rhombohedral mercurous nitrate [No. 160]
functional: r²SCAN
volumetric mass density: 6.312 g/cm³
mean NN distance: 1.565 Å
a-axis lattice constant: 5.249 Å
mean distance d_avg of the 9 nearest atoms from the Hg site: 2.750 Å

PtIn2 [Fm-3m], -2% biaxial strain in the (001) plane
functional: PBEsol
volumetric mass density: 11.06 g/cm³
mean NN distance: 2.748 Å
distance from platinum to the closest atom in its first coordination shell: 2.748 Å
first-shell Pt bond distance (max.): 2.748 Å
(001) out-of-plane strain: 2.605 %
observed: unstrained PtIn2 (damiaoite, Fm-3m): density 10.94 g/cm³ (given as specific gravity)

rutile WO2 [P42/mnm]
functional: PBEsol
volumetric mass density: 10.92 g/cm³
mean NN distance: 1.963 Å
a-axis lattice constant: 4.953 Å
lattice constant c: 2.675 Å
mean distance d_avg of the 6 nearest atoms from the W site: 2.014 Å
observed: WO2 (δ, P21/c): density 10.82 g/cm³ (theoretical (X-ray) density)

tetragonal K2OsH5Br [No. 107]
functional: PBE
remark: not the ground state
volumetric mass density: 3.558 g/cm³
mean NN distance: 2.039 Å
a-axis lattice constant: 6.477 Å
lattice constant c: 7.863 Å
mean first-shell distance ⟨R⟩ for the H site: 1.666 Å

trigonal TaWMo3N5 [No. 156]
functional: PBEsol
volumetric mass density: 11.90 g/cm³
mean NN distance: 2.162 Å
a-axis lattice constant: 2.864 Å
lattice constant c: 14.19 Å
mean distance d_avg of the 6 nearest atoms from the N site: 2.179 Å

orthorhombic PtNi3 [No. 65]
functional: PBE
volumetric mass density: 12.54 g/cm³
mean NN distance: 2.579 Å
a-axis lattice constant: 5.162 Å
b-axis lattice constant: 7.197 Å
lattice constant c: 2.646 Å
mean distance d_avg of the 12 nearest atoms from the Pt site: 2.591 Å

cubic ordered Mg0.75Hg0.25 [No. 221]
functional: PBEsol
volumetric mass density: 5.497 g/cm³
mean NN distance: 3.080 Å
a-axis lattice constant: 4.355 Å
mean distance d_avg of the 12 nearest atoms from the Mg site: 3.080 Å

rhombohedral ordered Ca0.25Ba0.75O2 [No. 148]
functional: LDA
volumetric mass density: 4.989 g/cm³
mean NN distance: 1.802 Å
a-axis lattice constant: 8.242 Å
lattice constant c: 9.846 Å
mean distance d_avg of the 6 nearest atoms from the Ba site: 2.669 Å

tetragonal CsLuCl4 [No. 137]
functional: PBEsol
volumetric mass density: 3.190 g/cm³
mean NN distance: 2.608 Å
a-axis lattice constant: 7.282 Å
lattice constant c: 8.828 Å
mean distance d_avg of the 4 nearest atoms from the Lu site: 2.424 Å

PbSrHfNbO6 [F-43m], -1% biaxial strain in the (001) plane
functional: PBEsol
volumetric mass density: 8.306 g/cm³
mean NN distance: 2.169 Å
distance from hafnium to the closest atom in its first coordination shell: 2.039 Å
first-shell Hf bond distance (max.): 2.071 Å
(001) out-of-plane strain: 0.549 %

orthorhombic IrCo3Si8 [No. 65]
functional: LDA
volumetric mass density: 6.379 g/cm³
mean NN distance: 2.289 Å
a-axis lattice constant: 7.554 Å
b-axis lattice constant: 10.84 Å
lattice constant c: 3.774 Å
mean distance d_avg of the 8 nearest atoms from the Ir site: 2.419 Å

tetragonal Sr2NbTiO6 [No. 87]
functional: PBEsol
volumetric mass density: 5.545 g/cm³
mean NN distance: 2.108 Å
a-axis lattice constant: 5.574 Å
lattice constant c: 7.943 Å
mean distance d_avg of the 6 nearest atoms from the Nb site: 1.997 Å

Al2Cu [I4/mcm], at 9 GPa
functional: PBEsol
volumetric mass density: 4.822 g/cm³
mean NN distance: 2.451 Å
shortest interatomic distance involving Cu: 2.341 Å
observed: Al2Cu (I4/mcm) at ambient pressure: density 4.35 g/cm³

monoclinic Mn3FeSb4 [No. 10]
functional: PBE
volumetric mass density: 7.492 g/cm³
mean NN distance: 2.689 Å
a-axis lattice constant: 5.473 Å
b-axis lattice constant: 4.094 Å
lattice constant c: 7.001 Å
β (conventional cell): 90.07 degrees

tetragonal YInGaN3 [No. 107]
functional: PBE
volumetric mass density: 6.816 g/cm³
mean NN distance: 2.132 Å
a-axis lattice constant: 3.379 Å
lattice constant c: 13.46 Å
mean distance d_avg of the 6 nearest atoms from the Y site: 2.376 Å

ZrS2 [P63/mmc]
functional: PBE+D3(BJ)
volumetric mass density: 3.980 g/cm³
mean NN distance: 2.576 Å
a-axis lattice constant: 3.541 Å
lattice constant c: 11.94 Å
shortest interatomic distance involving Zr: 2.576 Å
observed: ZrS2 (C6 (CdI2 type), P-3m1): density 3.87 g/cm³ (298 K)